Simulation summary

diffusion of the interstitial N along the coincidence interface of Al3Sc(111) with Ti-terminated TiN(111), matched at 1:4 surface cells, rotated by 0°, TiN strained by -3.4% and -3.4% | r2SCAN (remark: this method missed its lab check; an idealized interface) | defect segregation energy, E_seg, from the Al₃Sc bulk to the boundary (negative for attraction) -1.05 eV